DFT results

formula  space group  system  functional  remark  result  observed
Na2CdSTe  P3m1  -  PET-OMat-S (machine-learned potential)  -  c44 10.81 GPa; Poisson's ratio (Hill) 0.297; polycrystalline longitudinal sound velocity 3.246 km/s; v_t (polycrystal) 1.744 km/s; Debye temperature derived from elastic moduli 192.9 K  -
Mg2Ta4Se3S5  Pm, No. 6  -  HSE06  -  computed band gap E_g 0.73 eV  -
SrCo2GeP  I4mm, No. 107  neutral antisite phosphorus on the cobalt sublattice (P_Co), 25-atom host supercell, chemical potentials taken from the elemental phases  PBEsol  -  formation enthalpy 1.74 eV  -
Ba3AlO5  I4/mcm, No. 140  rubidium incorporated on the barium sublattice (Rb_Ba) (10-fold site), site fraction 1/24  PBEsol  -  ΔE_sub 4.40 eV  -
Li3CeAs2  P-3m1  -  SCAN+rVV10  -  near-Fermi-level density of states (DOS, window half-width ≈ 0.4 eV) 0.291 states/eV per atom; spin polarisation of the electronic states near the Fermi level 89.52 %; largest on-site spin moment 0.957 μB  -
GaBAs2  P3m1  neutral As vacancy (next to 3 B and 1 Ga), 36-atom cell, from the pure elements  LDA  doubtful: it includes the strain energy of another functional's geometry  formation enthalpy 1.28 eV  -
CaLaIrZn  C2  -  r2SCAN  -  computed band gap E_g 0.00 eV  -
Ca3AuSn3Ge2  P-62m, No. 189  (10-10) slab, d_slab = 19.6 Å  HSE06  -  computed band gap E_g 0.00 eV  -
Ru2B3  P6_3/mmc, No. 194  chlorine incorporated on the boron sublattice (Cl_B) (6-fold site), site fraction 1/24  r²SCAN+SOC  -  ΔE_sub 5.72 eV  -
ordered HgS0.5Se0.5  I-42d, No. 122  neutral sulfur vacancy defect (Vac_S), 32-atom supercell  r2SCAN  -  mean outward relaxation of the nearest neighbours around the defect -0.581 Å; largest atomic shift in the host crystal 0.582 Å  -
HfPtGa6  R-3m, No. 166  tantalum incorporated on the hafnium sublattice (Ta_Hf), with 25% tantalum  r²SCAN+SOC  -  near-Fermi-level density of states (DOS, window half-width ≈ 0.4 eV) 0.291 states/eV per atom  -
hexagonal Y2O3  P-3m1, No. 164  sodium incorporated on the yttrium sublattice (Na_Y), site fraction 1/18  MS0  -  net spin magnetisation per cell 1.972 μB; largest on-site spin moment 0.124 μB  -
Fe8Sn  I4/mmm, No. 139  (100) slab, d_slab = 11.3 Å  PET-OMat-S (machine-learned potential)  -  surface energy 2.23 J/m²  -
B20 PtAl  P213  Ge substituting for Al, 1 in 16  rVV10  doubtful: it includes the strain energy of another functional's geometry  ΔE_sub 1.64 eV  -
Mn4As6S3  R3m, No. 160  germanium incorporated on the arsenic sublattice (Ge_As) (site 2 of 4), site fraction 1/12  SCAN  -  near-Fermi-level density of states (DOS, window half-width ≈ 0.4 eV) 0.422 states/eV per atom  -
ordered W0.2Mo0.8Se2  Cm, No. 8  nanosheet, 1L nanosheet  rVV10  -  computed band gap E_g 1.40 eV  bulk W0.2Mo0.8Se2 (alloy, P63/mmc): smallest direct gap 1.55 eV (single crystal, 300 K, A exciton transition energy, exciton binding not added, piezoreflectance)